We ran r²SCAN on Au substituting for Pd (site 1 of 4) in NbPd9Ag2 (space group P4/mmm) (1 in 18) and found that its DOS near EF (about ±0.4 eV) is 0.747 states/eV per atom.

We ran HSE on HfSnO4 (space group Cmmm) and found that its calculated largest eigenvalue gap in the neighborhood of the Fermi level is 4.120 eV and its calculated HOMO-LUMO gap is 4.120 eV.